Simulation summary

Task: estimate the r²SCAN+rVV10 result for the reaction CH4(g) → CH3* + H* (dissociative adsorption; CH3 goes to the Ga rest atom and H to the Ga adatom) at an adatom and the nearest rest atom (bare Ga and bare Ga) on 2×2 Ga adatom structure of clean GaN(0001) (1.05 nm² cell).
Answer: r(C-Ga), bond formed, in the product geometry 1.97 angstrom and r(H-Ga), bond formed, in the product geometry 1.84 angstrom